First-principles data

Crystal  Method  Remark  Adsorption free energy in the harmonic approximation at 200 °C and 10 Pa [eV]  Adsorption free energy in the harmonic approximation at 300 °C and 10 Pa [eV]  Adsorption free energy in the harmonic approximation at 400 °C and 10 Pa [eV]
c-C(CH2)CHCHCHCH on Al3Sc(111) with mixed Al/Sc termination  RPBE//rev-vdW-DF2  the same calculation in rev-vdW-DF2 missed its lab check on binding energies  0.17  0.45  0.73
Al(C2H5)Cl2 adsorbate on γ-phase TiAl(110) with Al termination  optB88-vdW//rev-vdW-DF2  the same calculation in rev-vdW-DF2 missed its lab check on binding energies  -0.47  -0.20  0.06
CpAl(N(CH3)2)2 on Al/Rh-terminated RhAl(110)  optB88-vdW//rev-vdW-DF2  the same calculation in rev-vdW-DF2 missed its lab check on binding energies; some starts fell apart, so it may be short-lived  -0.94  -0.57  -0.21
SiH3N(CH3)2/Mo5Si3(110) (Si-terminated)  optB88-vdW//rev-vdW-DF2  the same calculation in rev-vdW-DF2 missed its lab check on binding energies; some starts fell apart, so it may be short-lived  -0.10  0.17  0.43
CH3C(CH2)NCCH2/CoSi2(111) (Si-terminated)  optB88-vdW//rev-vdW-DF2  the same calculation in rev-vdW-DF2 missed its lab check on binding energies  -0.78  -0.48  -0.18
MoBr3 adsorbed on Mo(321)  optB88-vdW//rev-vdW-DF2  the same calculation in rev-vdW-DF2 missed its lab check on binding energies; some starts fell apart, so it may be short-lived  -4.47  -4.18  -3.90
HF adsorbed at the (011) face of IrSi with Si termination (axis convention b < a < c)  RPBE//rev-vdW-DF2  the same calculation in rev-vdW-DF2 missed its lab check on binding energies  0.82  1.01  1.19
CH3CCH/Mo3Si(110) (Si-terminated)  r2SCAN+rVV10//rev-vdW-DF2  the same calculation in rev-vdW-DF2 missed its lab check on binding energies  -0.98  -0.72  -0.45
CHCCHCCCHCHO adsorbate on Ru(10-11)  r2SCAN+rVV10//rev-vdW-DF2  the same calculation in rev-vdW-DF2 missed its lab check on binding energies  -6.81  -6.45  -6.09
C2H4 adsorbed on Si-terminated t-MoSi2(112)  RPBE//rev-vdW-DF2  the same calculation in rev-vdW-DF2 missed its lab check on binding energies  0.56  0.82  1.08
cyclo-CH2CHCHCH2CHCHCHCH_ads at the Cu(111) surface  r2SCAN+rVV10//rev-vdW-DF2  the same calculation in rev-vdW-DF2 missed its lab check on binding energies  -0.04  0.23  0.50
adsorbed SiCl3CH3 on the Ni-terminated (100) surface of δ-Ni2Si (axis convention b < a < c)  r2SCAN+rVV10//rev-vdW-DF2  the same calculation in rev-vdW-DF2 missed its lab check on binding energies  0.01  0.26  0.51
BH2N(C(CH3)(NCH3))(CH3)* on Ni(111)  r2SCAN+rVV10//rev-vdW-DF2  the same calculation in rev-vdW-DF2 missed its lab check on binding energies  -1.32  -1.00  -0.68
CH3NHCHCH2 adsorbate on Rh(111)  RPBE//rev-vdW-DF2  the same calculation in rev-vdW-DF2 missed its lab check on binding energies  0.70  0.99  1.27
cyclo[CH2CH2CH2CHCH] ring adsorbed on the Si-terminated TiSi2(111) surface (C54 structure)  rev-vdW-DF2  this method missed its lab check on binding energies  0.59  0.87  1.15
ZrBr4 adsorbed on Si-terminated ZrSi2(021) (axes c < a < b)  rev-vdW-DF2  this method missed its lab check on binding energies  -0.36  -0.08  0.19